Computed values

VReCl₆ (P312, trigonal)
functional: HSE
net magnetic moment: 0.0 μB/atom

CuBr₂ (copper dibromide) (C2/c, monoclinic)
functional: rev-vdW-DF2
net magnetic moment: 0.0 μB/atom

CrSeCl (P3m1)
functional: GGA-PBE
net magnetic moment: 1.0 μB/atom

Zr2GeH (I4/mcm)
functional: r²SCAN
net magnetic moment: 0.0 μB/atom

K2HfF6 (P-62m)
functional: r²SCAN
net magnetic moment: 0.0 μB/atom

HfFe₃Ir₈ (P6̄2m, hexagonal)
functional: r²SCAN
net magnetic moment: 0.0 μB/atom

Cl₂O₄ (chlorine perchlorate) (P2₁, monoclinic)
functional: r²SCAN+D4
net magnetic moment: 0.0 μB/atom

hexagonal Gd2O2S (P-3m1)
functional: r²SCAN
net magnetic moment: 0.0 μB/atom

BeSiN₂ (beryllium silicon nitride) (R3m, rhombohedral)
functional: r²SCAN
net magnetic moment: 0.0 μB/atom

CoPt3Se8 (P-3m1)
functional: r²SCAN+rVV10
net magnetic moment: 0.0 μB/atom

Ag2MoCl4 (P4/mcc)
functional: r²SCAN+U+rVV10
net magnetic moment: 0.0 μB/atom

NaCuZrS₃ (Cmcm, orthorhombic)
functional: r²SCAN
net magnetic moment: 0.0 μB/atom

MgNiMnF₆ (Cm, monoclinic)
functional: GGA-PBE
net magnetic moment: 0.6 μB/atom

KZn3InO5 (R3m)
functional: r²SCAN
net magnetic moment: 0.0 μB/atom

LiMo₃AsS₅ (Cm, monoclinic)
functional: r²SCAN
net magnetic moment: 0.0 μB/atom

Ni₅Nb₂O₁₀ (Cmmm, orthorhombic)
functional: r²SCAN+U
net magnetic moment: 0.0 μB/atom

Cs₂AuP (Cmcm, orthorhombic)
functional: r²SCAN
net magnetic moment: 0.0 μB/atom

CsAgZrSe3 (Cmcm)
functional: r²SCAN+rVV10
net magnetic moment: 0.0 μB/atom

Mg₂Ni₂₀B₇ (Fm3̄m, cubic)
functional: GGA-PBEsol
net magnetic moment: 0.0 μB/atom

BaCu₂O₃ (Cmmm, orthorhombic)
functional: r²SCAN+rVV10
net magnetic moment: 0.0 μB/atom

ZrTiAgZn (F-43m)
functional: r²SCAN
net magnetic moment: 0.0 μB/atom

Ca6Rh (R-3)
functional: r²SCAN+rVV10
net magnetic moment: 0.0 μB/atom

PaRuSb (F4̄3m, cubic)
functional: r²SCAN
net magnetic moment: 0.0 μB/atom

RbLiZn₃O₄ (Cm, monoclinic)
functional: r²SCANh
net magnetic moment: 0.0 μB/atom